With DFT-r2SCAN, we obtain for Ni-site Li in CsCl-type GaNi (1 in 16) an energy of substitution of 0.16 eV.